Crystal & System & Theory & Remark & Result \\
\hline
gas-phase reaction (C5H5)Rh(CH2CHCHCH2) + HI → Rh(CH$_{2}$CHCHCH$_{2}$)I + cyclopentadiene & - & transition-state theory with Eckart tunneling on ωB97M-V//ωB97X-D3(BJ) & this method missed its lab check on rates & log10 of the reaction probability per collision (100 °C, high-pressure limit) -14.3; log10 of the reaction probability per collision (200 °C, high-pressure limit) -12.3; log10 of the reaction probability per collision (300 °C, high-pressure limit) -10.9; log10 of the reaction probability per collision (400 °C, high-pressure limit) -10.0 \\
gaseous ZrCpF3 & name: (cyclopentadienyl)trifluorozirconium & binary-encounter-Bethe (BEB) theory on G0W0 levels//ωB97X-D3(BJ) & not checked against measurements & electron-impact ionization rate coefficient (Maxwellian electrons, kT = 2 eV) 2.9e-16 m³/s; electron-impact ionization rate coefficient (Maxwellian electrons, kT = 3 eV) 2.5e-15 m³/s; electron-impact ionization rate coefficient (Maxwellian electrons, kT = 5 eV) 1.8e-14 m³/s; electron-impact ionization rate coefficient (Maxwellian electrons, kT = 10 eV) 1.1e-13 m³/s \\
In vacancy near the interface of Al$_{2}$O$_{3}$ on In-terminated InP(001) & 1.2 Å into the InP from interface 1, the upper cation-terminated (001) face of InP against Al$_{2}$O$_{3}$, site bonded to 2 O + 2 P & hybrid DFT (HSE06) & one site in one model & net spin moment (charge state -3) 0.00 μB; shortest distance across the vacancy, O-O (charge state -3) 2.97 Å \\
CH2CH2C(O)CHCCCH adsorbed on Ir(100) & - & rev-vdW-DF2 & - & net Bader charge on the adsorbate -0.89 e; work function change on adsorption (one adsorbate per 1.19 nm²) -0.86 eV; highest harmonic wavenumber of the adsorbate 3059 cm-1 \\
monoclinic ZrO$_{2}$ & lead incorporated on the zirconium sublattice (PbZr), charge -1, spin 1/2, about C1 symmetry, nucleus: O with 3 Zr at 2.13 to 2.23 Å and 1 Pb at 2.38 Å, 2.38 Å from the atom with the most spin & r2SCAN on HSE06 geometries & this charge is never the stable one; in a test radical the isotropic part was over 25% off the all-electron value & isotropic ¹⁷O hyperfine coupling a -33.3 MHz; axial ¹⁷O hyperfine coupling b (A∥ = a + 2b) -10.5 MHz \\
aqueous Si-Si bond oxidation by H$_{2}$O$_{2}$ with added NH$_{3}$ in the SiH$_{2}$(OH)-SiH$_{3}$ cluster used to model silicon & 1 mol dm⁻³ preassociated etchant, 3 further water molecules treated explicitly, oxidation in more than one elementary step & DLPNO-CCSD(T)/CBS//B3LYP-D4 plus ωB97M-V/SMD solvation & this method missed its lab check; the change with temperature is unreliable & log10 of the Eyring rate per bond in s⁻¹ (80 °C, 1 mol/L of preassociated etchant) 3.8 \\
β-Si3N4(0001) with 6.0 NH2 and 6.0 NH per nm² & reaction N-H* + As(NMe2)3 → N-As(NMe2)2* + HNMe2 (first ligand exchange), 1.50 nm² cell & HSE06-D3(BJ)//r2SCAN+rVV10 & r2SCAN+rVV10 missed its lab check on barriers & activation barrier (from the adsorbed state) 1.39 eV; transition-state energy (relative to the separated reactants) 0.67 eV; reverse barrier (from the adsorbed products) 0.10 eV \\
gaseous Fe(C2Me2)(CO)4 & name: (2-butyne)tetracarbonyliron & G0W0@ωB97X-D3(BJ)//ωB97X-D3(BJ) & not checked against measurements & binding energy of occupied level 19 (counted from the highest, with levels of like energy grouped) 19.0 eV; binding energy of occupied level 20 (counted from the highest, with levels of like energy grouped) 19.4 eV; binding energy of occupied level 21 (counted from the highest, with levels of like energy grouped) 22.0 eV; binding energy of occupied level 22 (counted from the highest, with levels of like energy grouped) 23.8 eV; binding energy of occupied level 23 (counted from the highest, with levels of like energy grouped) 25.0 eV; binding energy of occupied level 24 (counted from the highest, with levels of like energy grouped) 34.6 eV \\
a-SiO$_{2}$ (4.1 OH/nm²) & band of the Si-O stretch of OH bonded to Si (mixed with the motion of the slab's own bonds; bend of OH bonded to Si; 5 modes per cell) at the reacting site before the step O-H* + HfCl4 → O-HfCl3* + HCl, cell area 1.5 nm² & DFT-PBEsol & not checked against measurements; one small patch, and a learned potential made the glass; rough, from few k-points & infrared intensity (per cell, summed over both in-plane directions) 650 km/mol \\
aqueous [Ge(C$_{3}$H$_{2}$O$_{4}$)(H$_{2}$O)] complex & trigonal pyramidal, singlet, ligand bound by 2 carboxyl O; ligand, in any protonation state: malonate & B3LYP-D4/C-PCM with no outer waters & - & bond length from Ge to the ligand's carboxyl O 1.924 Å; bond length from Ge to water 2.135 Å \\
La-doped rocksalt Zn$_{0.67}$Mg$_{0.33}$O with La on 4.17% of cation sites and charge-compensating cation vacancies on 2.08% & fully relaxed, single Zn$_{29}$Mg$_{16}$La$_{2}$O$_{48}$ SQS & r2SCAN+rVV10 & - & volume per cation site 19.75 Å³ \\
Pca21 Hf$_{0.5}$Zr$_{0.5}$O$_{2}$ with Se replacing 1.56% of the anions & zero stress, one Hf$_{16}$Zr$_{16}$O$_{63}$Se SQS supercell, best unconstrained minimum-energy path found for switching 32 f.u. & r2SCAN+rVV10 & - & volume per cation site (at the transition state) 33.97 Å³; calculated band gap (at the transition state) 3.44 eV \\